## HfO2, (101) film, about 9 Å thick, with S for the outermost O
HSE06@PBE results
electron affinity: 4.11 eV

## orthorhombic GaLaO3, (001)-oriented surface, 8.3 Å film
DFT (PBEsol) results
electron affinity: 3.36 eV

## monoclinic ordered AlAs0.75Sb0.25 (Cm), (010)-oriented surface, 6.2 Å film
HSE06@PBE results
electron affinity: 4.76 eV

## monoclinic ordered Sb2Se1.5Te1.5 (C2/m), freestanding sheet, 1 layer
HSE06@PBE results
electron affinity: 4.34 eV

## ordered W0.5Mo0.5Se2, freestanding sheet
DFT (PBEsol) results
electron affinity: 3.69 eV

## stishovite (SiO2) (P4_2/mnm), (101)-oriented surface, 9.0 Å film
DFT (PBEsol) results
electron affinity: 3.21 eV
experiment: SiO2 (phase not stated): electron affinity 0.9 eV

## trigonal Hf3S3Te2Se (P31m), freestanding sheet, 2 layers
PBE+D3(BJ) results
remark: doubtful
electron affinity: 4.77 eV

## ordered GeSe0.75S0.25, freestanding sheet
LDA+SOC results
electron affinity: 3.74 eV

## rock-salt LiBr (Fm-3m), (001)-oriented surface, 13.8 Å film
DFT (PBE) results
electron affinity: 1.77 eV

## AlGa5Te3Se3, sheet
DFT (PBE) results
remark: doubtful
electron affinity: 3.86 eV

## orthorhombic HgGeSe2 (Pmn2_1), (100)-oriented surface, 3.9 Å film
PW91 results
electron affinity: 5.29 eV

## tetragonal NaC (I4_1/acd), (110)-oriented surface, 7.2 Å film
HSE06@PBE results
electron affinity: 1.30 eV